DFT results

## Mo in Im$\bar{3}$m, one-dimensional strain normal to (110), laterally clamped
PBEsol results
true stress at 18% tensile strain: 42.5 GPa

## W in Im-3m, under a constant hydrostatic pressure of 8 GPa, in tension along [100], other stresses relaxed, stress and strain counted from the hydrostatic state
PBEsol results
true stress at 1% tensile strain: 4.51 GPa
true stress at 2.5% tensile strain: 10.7 GPa
true stress at 5% tensile strain: 19.5 GPa
true stress at 7.5% tensile strain: 26.2 GPa
true stress at 10% tensile strain: 30.3 GPa
true stress at 12.5% tensile strain: 31.6 GPa

## N1 Ti1 in Fm$\bar{3}$m, stretched along [100], otherwise unconstrained
RPBE results
remark: past the first instability in r2SCAN
true stress at 10% tensile strain: 27.1 GPa
true stress at 12.5% tensile strain: 28.4 GPa
true stress at 15% tensile strain: 28.2 GPa
true stress at 17.5% tensile strain: 27.3 GPa

## Ge in Fd$\bar{3}$m, stretched along [111], otherwise unconstrained
PBEsol results
true stress at 1% tensile strain: 1.36 GPa
true stress at 2.5% tensile strain: 3.28 GPa
true stress at 5% tensile strain: 6.24 GPa
true stress at 7.5% tensile strain: 8.77 GPa
true stress at 10% tensile strain: 10.7 GPa
true stress at 12.5% tensile strain: 12.2 GPa

## Ir in Fm$\bar{3}$m, one-dimensional strain normal to (100), laterally clamped
r²SCAN results
remark: past the first instability in r2SCAN
true stress at 12% tensile strain: 49.9 GPa
true stress at 15% tensile strain: 55.2 GPa
true stress at 18% tensile strain: 58.2 GPa
true stress at 21% tensile strain: 59.4 GPa
true stress at 24% tensile strain: 59.3 GPa
true stress at 27% tensile strain: 58.4 GPa

## C in Fd$\bar{3}$m, stretched along [110], otherwise unconstrained
r²SCAN results
true stress at 1% tensile strain: 11.5 GPa
true stress at 2.5% tensile strain: 27.5 GPa
true stress at 5% tensile strain: 50.6 GPa
true stress at 7.5% tensile strain: 69.8 GPa
true stress at 10% tensile strain: 85.3 GPa
true stress at 12.5% tensile strain: 97.6 GPa

## N1 Ta1 in P$\bar{6}$m2, WC prototype, [10$\bar{1}$1] tensile loading, all other stresses zero
PBEsol results
true stress at 1% tensile strain: 5.71 GPa
true stress at 2.5% tensile strain: 13.7 GPa
true stress at 5% tensile strain: 25.2 GPa
true stress at 7.5% tensile strain: 33.3 GPa
true stress at 10% tensile strain: 38.0 GPa
true stress at 11.5% tensile strain: 38.6 GPa

## Al3 Sc1 in Pm$\bar{3}$m, L1_2 structure, uniaxial tension along [100], all other stress components relaxed
r²SCAN results
remark: past the first instability in r2SCAN
true stress at 15% tensile strain: 16.0 GPa
true stress at 17.5% tensile strain: 16.8 GPa
true stress at 20% tensile strain: 17.7 GPa
true stress at 22.5% tensile strain: 18.5 GPa
true stress at 25% tensile strain: 19.0 GPa
true stress at 27.5% tensile strain: 19.4 GPa

## Si in Fd$\bar{3}$m, stretched along [210], otherwise unconstrained
PBEsol results
true stress at 15% tensile strain: 16.5 GPa
true stress at 17.5% tensile strain: 17.5 GPa
true stress at 20% tensile strain: 17.3 GPa
true stress at 22.5% tensile strain: 16.6 GPa

## Al1 Ru1 in Pm$\bar{3}$m, stretched along [211], otherwise unconstrained
r²SCAN results
remark: run without spin, though a magnetic state lies lower at the highest stress
true stress at 1% tensile strain: 2.96 GPa
true stress at 2.5% tensile strain: 7.03 GPa
true stress at 5% tensile strain: 12.9 GPa
true stress at 7.5% tensile strain: 17.7 GPa
true stress at 10% tensile strain: 21.5 GPa
true stress at 12.5% tensile strain: 24.3 GPa

## Al1 N1 in P6$_{3}$mc, ordered alloy with tin at a site fraction x = 1/8 on the aluminum sublattice, wurtzite-type, uncharged Al$_{7}$SnN$_{8}$ cell in space group P3m1, [0001] tensile loading with all other stresses relaxed to zero
PBEsol results
true stress at 1% tensile strain: 2.79 GPa
true stress at 2.5% tensile strain: 7.10 GPa
true stress at 5% tensile strain: 14.2 GPa
true stress at 7.5% tensile strain: 21.0 GPa
true stress at 10% tensile strain: 26.6 GPa
true stress at 12.5% tensile strain: 29.7 GPa

## As1 Ga1 in F$\bar{4}$3m, relaxed [111] tensile loading at a fixed hydrostatic pressure of 4 GPa, with the pressurized crystal as the stress and strain reference
RPBE results
true stress at 1% tensile strain: 1.29 GPa
true stress at 2.5% tensile strain: 3.18 GPa
true stress at 5% tensile strain: 6.14 GPa
true stress at 7.5% tensile strain: 8.75 GPa
true stress at 10% tensile strain: 11.0 GPa
true stress at 12.5% tensile strain: 12.7 GPa

## Ge1 Te1 in R3m, polar rhombohedral structure, in tension along [0001], other stresses relaxed
RPBE results
true stress at 1% tensile strain: 0.15 GPa
true stress at 2.5% tensile strain: 0.35 GPa
true stress at 5% tensile strain: 0.56 GPa
true stress at 7.5% tensile strain: 0.65 GPa
true stress at 8.8% tensile strain: 0.67 GPa
true stress at 10% tensile strain: 0.66 GPa

## Ga1 N1 in P6$_{3}$mc, wurtzite phase, under uniaxial tensile stress in the [2$\bar{1}$$\bar{1}$3] direction
PBEsol results
true stress at 1% tensile strain: 2.66 GPa
true stress at 2.5% tensile strain: 6.54 GPa
true stress at 5% tensile strain: 12.8 GPa
true stress at 7.5% tensile strain: 18.5 GPa
true stress at 10% tensile strain: 23.7 GPa
true stress at 12.5% tensile strain: 28.2 GPa

## N4 Si3 in P6$_{3}$/m, β-Si$_{3}$N$_{4}$ prototype, uniaxial strain ε$_{zz}$ with z ⊥ (11$\bar{2}$0), ε$_{xx}$ = ε$_{yy}$ = ε$_{xy}$ = 0
RPBE results
true stress at 1.2% tensile strain: 4.68 GPa
true stress at 3% tensile strain: 11.5 GPa
true stress at 6% tensile strain: 22.0 GPa
true stress at 9% tensile strain: 31.3 GPa
true stress at 12% tensile strain: 39.2 GPa
true stress at 15% tensile strain: 45.3 GPa

## Au in Fm$\bar{3}$m, stretched along [100], otherwise unconstrained
PBEsol results
remark: past the first instability in r2SCAN
true stress at 10% tensile strain: 6.42 GPa
true stress at 12.5% tensile strain: 8.37 GPa
true stress at 15% tensile strain: 10.3 GPa
true stress at 17.5% tensile strain: 12.1 GPa
true stress at 20% tensile strain: 13.6 GPa
true stress at 22.5% tensile strain: 14.8 GPa

## In in I4/mmm, body-centred tetragonal structure, in tension along [110], other stresses relaxed
r²SCAN results
remark: in r2SCAN the structure is unstable, or nearly so, even before it's strained; so low a stress is rough, and there may be a later peak; past the peak, where the crystal may have given way
true stress at 2.8% tensile strain: 0.23 GPa

## Co1 Si2 in Fm$\bar{3}$m, fluorite-type structure, in uniaxial strain normal to (111), lateral lattice held
PBEsol results
true stress at 18% tensile strain: 28.9 GPa
true stress at 21% tensile strain: 31.8 GPa
true stress at 24% tensile strain: 33.4 GPa

## NiAl in Pm-3m, in tension along [110], other stresses relaxed
r²SCAN results
remark: past the first instability in r2SCAN
true stress at 10% tensile strain: 19.7 GPa
true stress at 12.5% tensile strain: 22.9 GPa
true stress at 15% tensile strain: 25.4 GPa
true stress at 17.5% tensile strain: 27.1 GPa
true stress at 20% tensile strain: 28.1 GPa
true stress at 22.5% tensile strain: 28.3 GPa

## Si2 W1 in I4/mmm, C11b phase, under uniaxial tensile stress along [101]
RPBE results
remark: past the first instability in r2SCAN
true stress at 12.5% tensile strain: 33.3 GPa
true stress at 15% tensile strain: 34.2 GPa
true stress at 17.5% tensile strain: 33.6 GPa
true stress at 20% tensile strain: 30.8 GPa

## Cu in Fm$\bar{3}$m, relaxed [100] tensile loading at a fixed hydrostatic pressure of 4 GPa, with the pressurized crystal as the stress and strain reference
PBEsol results
true stress at 1% tensile strain: 1.00 GPa
true stress at 2.5% tensile strain: 2.58 GPa
true stress at 5% tensile strain: 5.57 GPa
true stress at 7.5% tensile strain: 8.71 GPa

## C1 Si1 in P6$_{3}$mc, 4H, strained along the (11$\bar{2}$0) normal, no Poisson relaxation
PBEsol results
true stress at 1.2% tensile strain: 5.76 GPa
true stress at 3% tensile strain: 13.7 GPa
true stress at 6% tensile strain: 25.2 GPa
true stress at 9% tensile strain: 34.6 GPa
true stress at 12% tensile strain: 42.1 GPa
true stress at 15% tensile strain: 47.9 GPa

## Al in Fm$\bar{3}$m, relaxed [100] tensile loading at a fixed hydrostatic pressure of 8 GPa, with the pressurized crystal as the stress and strain reference
r²SCAN results
true stress at 1% tensile strain: 1.36 GPa
true stress at 2.5% tensile strain: 3.33 GPa
true stress at 5% tensile strain: 6.38 GPa
true stress at 7.5% tensile strain: 9.21 GPa
true stress at 10% tensile strain: 11.8 GPa
true stress at 12.5% tensile strain: 14.0 GPa

## In1 P1 in F$\bar{4}$3m, one-dimensional strain normal to (111), laterally clamped
r²SCAN results
true stress at 1.2% tensile strain: 1.54 GPa
true stress at 3% tensile strain: 3.68 GPa
true stress at 6% tensile strain: 6.86 GPa
true stress at 9% tensile strain: 9.45 GPa
true stress at 12% tensile strain: 11.2 GPa
true stress at 15% tensile strain: 12.0 GPa

## As1 B1 in F$\bar{4}$3m, stretched along [110], otherwise unconstrained
RPBE results
true stress at 1% tensile strain: 2.77 GPa
true stress at 2.5% tensile strain: 6.60 GPa
true stress at 5% tensile strain: 12.2 GPa
true stress at 7.5% tensile strain: 16.9 GPa
true stress at 10% tensile strain: 20.7 GPa
true stress at 12.5% tensile strain: 23.8 GPa

## Al2 O3 in R$\bar{3}$c, corundum phase, under uniaxial tensile stress in the [0001] direction
r²SCAN results
true stress at 1% tensile strain: 4.62 GPa
true stress at 2.5% tensile strain: 11.5 GPa
true stress at 5% tensile strain: 22.5 GPa
true stress at 7.5% tensile strain: 33.1 GPa
true stress at 10% tensile strain: 43.1 GPa
true stress at 12.5% tensile strain: 52.3 GPa

## Rh in Fm-3m, in tension along [210], other stresses relaxed
RPBE results
true stress at 12.5% tensile strain: 18.8 GPa

## Cd1 Te1 in F$\bar{4}$3m, stretched along [111], otherwise unconstrained
PBEsol results
true stress at 1% tensile strain: 0.52 GPa
true stress at 2.5% tensile strain: 1.31 GPa
true stress at 5% tensile strain: 2.63 GPa
true stress at 7.5% tensile strain: 3.93 GPa
true stress at 10% tensile strain: 5.14 GPa
true stress at 12.5% tensile strain: 6.18 GPa

## Ta in Im$\bar{3}$m, relaxed [100] tensile loading at a fixed hydrostatic pressure of 4 GPa, with the pressurized crystal as the stress and strain reference
r²SCAN results
true stress at 1% tensile strain: 1.46 GPa
true stress at 2.5% tensile strain: 3.71 GPa
true stress at 5% tensile strain: 7.22 GPa
true stress at 7.5% tensile strain: 9.75 GPa
true stress at 10% tensile strain: 12.0 GPa
true stress at 12.5% tensile strain: 13.6 GPa

## Ga2 O3 in C2/m, β-Ga2O3 type, a > c > b, monoclinic angle 104°, [001] tension, other stress components relaxed
PBEsol results
true stress at 7.5% tensile strain: 11.9 GPa
true stress at 7.8% tensile strain: 11.6 GPa
true stress at 8.1% tensile strain: 10.6 GPa
true stress at 8.8% tensile strain: 8.58 GPa
true stress at 10% tensile strain: 7.18 GPa

## Ga1 P1 in F$\bar{4}$3m, stretched along [110], otherwise unconstrained
PBEsol results
true stress at 1% tensile strain: 1.33 GPa
true stress at 2.5% tensile strain: 3.23 GPa
true stress at 5% tensile strain: 6.09 GPa
true stress at 7.5% tensile strain: 8.56 GPa
true stress at 10% tensile strain: 10.7 GPa
true stress at 12.5% tensile strain: 12.4 GPa

## In1 Sb1 in F$\bar{4}$3m, stretched along [100], otherwise unconstrained
RPBE results
true stress at 15% tensile strain: 5.39 GPa
true stress at 17.5% tensile strain: 6.13 GPa
true stress at 20% tensile strain: 6.75 GPa
true stress at 22.5% tensile strain: 7.18 GPa
true stress at 25% tensile strain: 7.54 GPa
true stress at 27.5% tensile strain: 7.78 GPa